DFT results

a single Ni atom adsorbed on Cu(111) at a biaxial strain of −3% was studied in transition-state theory on RPBE with r2SCAN+rVV10's prefactor (remark: not checked against measurements; functionals disagree on its spin; only a scale, as the barrier is under 3 kT), where its rate per path of hopping in the easiest direction (25 °C) equals 7.7e+11 s⁻¹, its rate per path of hopping in the easiest direction (100 °C) equals 9.4e+11 s⁻¹, its rate per path of hopping in the easiest direction (250 °C) equals 1.2e+12 s⁻¹ and its rate per path of hopping in the easiest direction (400 °C) equals 1.3e+12 s⁻¹.
Within transition-state theory on PBEsol, a single Cu adatom on two layers of pseudomorphic Co on Rh(111) (remark: not checked against measurements; the adatom is metastable, as it's lower once it enters or rearranges the surface; the added element's arrangement is assumed) is found to have a rate per path of hopping in the easiest direction (25 °C) of 1e+11 s⁻¹.
Within transition-state theory on r2SCAN+rVV10 with PBEsol's prefactor, a single W adatom on the Ru_0.75Zn_0.25 top layer of Ru(0001) (remark: not checked against measurements; the slab's magnetism may be an artefact; the added element's arrangement is assumed) is found to have a rate per path of hopping in the easiest direction (25 °C) of 1.1e-18 s⁻¹, a rate per path of hopping in the easiest direction (100 °C) of 1.4e-12 s⁻¹, a rate per path of hopping in the easiest direction (250 °C) of 1.3e-05 s⁻¹ and a rate per path of hopping in the easiest direction (400 °C) of 0.095 s⁻¹.
a S adatom on W(110) was studied in transition-state theory on RPBE with r2SCAN+rVV10's prefactor (remark: the same calculation in r2SCAN+rVV10 missed its lab check on barriers), where its rate per path of hopping in the easiest direction (25 °C) equals 92 s⁻¹, its rate per path of hopping in the easiest direction (100 °C) equals 10000 s⁻¹, its rate per path of hopping in the easiest direction (250 °C) equals 2.3e+06 s⁻¹ and its rate per path of hopping in the easiest direction (400 °C) equals 4.7e+07 s⁻¹.
a single Ag adatom on 3% biaxially tensile-strained Al(111) was studied in transition-state theory on PBEsol with r2SCAN+rVV10's prefactor (remark: not checked against measurements; only a scale, as the barrier is under 3 kT), where its rate per path of hopping in the easiest direction (25 °C) equals 2.4e+11 s⁻¹, its rate per path of hopping in the easiest direction (100 °C) equals 3.5e+11 s⁻¹, its rate per path of hopping in the easiest direction (250 °C) equals 5.4e+11 s⁻¹ and its rate per path of hopping in the easiest direction (400 °C) equals 6.8e+11 s⁻¹.
a single Ru adatom on 3% biaxially tensile-strained Au(111) was studied in transition-state theory on PBEsol with r2SCAN+rVV10's prefactor (remark: not checked against measurements; the adatom is metastable, as it's lower once it enters or rearranges the surface; only a scale, as the barrier is under 3 kT), where its rate per path of hopping in the easiest direction (250 °C) equals 1.8e+11 s⁻¹ and its rate per path of hopping in the easiest direction (400 °C) equals 3.4e+11 s⁻¹.